reactant complex (RC) for the ligand-exchange reaction TaH3F2 + AlH3 → TaH4F + AlH2F in the gas phase, S = 0; ωB97X-D3(BJ); entropy at 298 K and 1 bar relative to the separated reactants: -150.1 J/(mol K); Ta-Al distance (additional bond between the two reactants): 2.81 Å; Ta-Al Mayer bond order (additional bond between the two reactants): 0.45; H-Al distance (additional bond between the two reactants): 1.70 Å; H-Al Mayer bond order (additional bond between the two reactants): 0.44; total Hirshfeld charge on the first reactant's atoms: 0.06 e
pre-reaction complex of the gas-phase protolysis InF3 + (CH3)3CNH2 → In((CH3)3CNH)F2 + HF, S = 0; ωB97X-D3(BJ); entropy at 298 K and 1 bar relative to the separated reactants: -159.6 J/(mol K); total Hirshfeld charge on the first reactant's atoms: -0.37 e